AuHfSi [Pnma] was studied in r²SCAN, where its principal component of the electric field gradient at the hafnium site equals -7.15 ×10²¹ V/m², its η of the EFG at Hf equals 0.68, its Hf NQCC (absolute value) equals 583 MHz, its highest Hf NQR frequency equals 119 MHz, its principal component of the electric field gradient at the silicon site equals 2.83 ×10²¹ V/m² and its η of the EFG at Si equals 0.31.

Within r²SCAN, Zn$_3$Ag$_3$Mg [P6$_3$/m] is found to have a principal component of the electric field gradient at the magnesium site of -0.27 ×10²¹ V/m², a η of the EFG at Mg of 0.00, a Mg NQCC (absolute value) of 1.30 MHz, a highest Mg NQR frequency of 0.391 MHz, a principal component of the electric field gradient at the silver site of 2.81 ×10²¹ V/m² and a η of the EFG at Ag of 0.96.

Within r2SCAN+rVV10, C$_{18}$H$_{17}$N$_3$O [P2$_1$] is found to have a principal component of the electric field gradient at the oxygen site of -12.8 ×10²¹ V/m², a η of the EFG at O of 0.83, an O NQCC (absolute value) of 7.91 MHz and a highest O NQR frequency of 2.15 MHz.

Within r²SCAN, In$_3$RhMg$_4$ [P4/mmm] is found to have a principal component of the electric field gradient at the rhodium site of 6.68 ×10²¹ V/m² and a η of the EFG at Rh of 0.00.